Crystal & Space group & Case & Theory & Remark & Result \\
\hline
Pb2GeSn & P3m1, trigonal & - & LDA & without LO-TO splitting & highest zone-center phonon 188 cm-1 \\
RbMgH2F & P4/mmm & - & LDA & - & elastic constant C13 32.12 GPa; elastic constant C33 128.7 GPa; elastic constant C44 47.38 GPa; Poisson's ratio (Hill average) 0.193; longitudinal speed of sound in a polycrystal 5.599 km/s; transverse speed of sound in a polycrystal 3.453 km/s \\
Sr2Pt2Sn & Immm & - & SCAN & - & density of states within about 0.2 eV of the Fermi level 0.480 states/eV per atom \\
Cd6TeS4Se & Cm, monoclinic & - & B1WC & - & calculated smallest direct gap 1.740 eV \\
RbPt2Se3 & R-3m, rhombohedral & - & r²SCAN+D3(BJ) & - & formation energy -0.7 eV/atom \\
LiNbOsPb & F-43m, cubic & - & HSE03 & - & volume 16 Å³/atom \\
LaAuSbH & P3m1 & - & HSE06 & - & volume 21 Å³/atom \\
Ti3IrCo2 & P4/mmm, tetragonal & - & PET-OMat-S (machine-learned potential) & without LO-TO splitting & highest zone-center phonon 279 cm-1 \\
monoclinic NiP2 & - & ε_biax = -1.5% in the (010) plane & PET-OMat-S (machine-learned potential) & - & energy relative to the unstrained cell 4.922 meV/atom; mean in-plane stress, positive in tension -3.639 GPa \\
Ag4CuAl5 & P4/mmm, tetragonal & in the Ru4CuAl5 lattice & r2SCAN & - & mean distance to the nearest neighbour 2.567 Å; mean distance from the Ag site to its first shell of neighbours 2.706 Å \\
La2PtSe & P4/mmm, tetragonal & - & r2SCAN & - & density of states within about 0.2 eV of the Fermi level 0.983 states/eV per atom; mean Fermi velocity 4.065 10⁵ m/s \\
KInH2F4 & I422, tetragonal & - & HSE06 & - & electron effective mass 0.90 m_e \\
Li6AsSb & P-6m2, hexagonal & - & HSEsol & - & calculated band gap 0.9 eV \\
RbAuS2O8 & P-1, triclinic & - & PBEsol & - & mean electronic relative permittivity 3.178; long-wavelength refractive index (mean over directions) 1.783 \\
CsRbSn2O3 & R-3m, rhombohedral & ε_biax = -2.4% in the (10-10) plane & HISS & - & calculated smallest direct gap 1.862 eV; energy relative to the unstrained cell 5.637 meV/atom; mean in-plane stress, positive in tension -1.594 GPa \\
SrLa2Te2F4 & I4/mmm, tetragonal & in the SrLa2Se2F4 lattice & r2SCAN & - & mean distance to the nearest neighbour 2.630 Å; mean distance from the Te site to its 13 nearest neighbours 3.370 Å \\
GaNbO4 & Cmcm, orthorhombic & - & HSE06 & - & calculated band gap 5.2 eV \\
AgAl4 & R-3m & - & HSE06 & - & volume 17 Å³/atom \\
RbAuC2 & P4/mmm & -4.5% uniaxial strain along [001] & WC & - & calculated smallest direct gap 1.728 eV \\
ZnSc2SeS3 & Cm & - & LDA & - & formation energy -1.4 eV/atom \\
Mg2PtAuGa & C2/c, monoclinic & - & PBEsol & doubtful & energy of mixing from Mg2Pt2Ga and Mg2Au2Ga in the Immm structure -8.513 meV/atom \\
Au3TaSeTe3 & R3m, rhombohedral & - & PBEsol & - & volume 29 Å³/atom \\
Y2Fe2CSi2 & C2/m, monoclinic & P = 4.5 GPa & r2SCAN & - & longest distance from Y to its first shell of neighbours 2.540 Å; change in volume -3.136 % \\
Ba2Cu2HfSe4S & Cm, monoclinic & - & HISS & - & volume 25 Å³/atom \\
SnGe5C2 & R3m & -0.75% biaxial strain in the (0001) plane & PBEsol & - & lowest optical phonon at the zone centre (negative if imaginary) 48.30 cm⁻¹ \\
In3Al3Sb5As & P3m1, trigonal & - & PBEsol & - & lowest optical phonon at the zone centre (negative if imaginary) 24.05 cm⁻¹; mean lattice thermal conductivity at 300 K 9.160 W/(m K); lattice thermal conductivity across the c axis at 300 K 10.97 W/(m K); mean lattice thermal conductivity at 300 K with a single isotope of each element 9.226 W/(m K) \\
BeZnO2 & I-42d, tetragonal & - & PBEsol & - & formation energy -2.1 eV/atom \\
ScTi2PtN & I4/mcm, tetragonal & - & PBEsol & - & volume 14 Å³/atom \\
Sn2Cd4SeTe5 & P3m1, trigonal & in the Sn2Ge4SeTe5 lattice & r2SCAN & - & lowest optical phonon at the zone centre (negative if imaginary) 15.96 cm⁻¹ \\
monoclinic BaCO3 & P2_1/m, monoclinic & - & LC-ωPBE+SOC & - & calculated smallest direct gap 12.07 eV \\
Cd2HgS2Se & P1, triclinic & - & r²SCAN+D3(BJ) & - & bulk modulus 36 GPa \\
CsRb3Pd2Te4 & C2, monoclinic & - & r2SCAN & doubtful & electron effective mass 0.51 m_e \\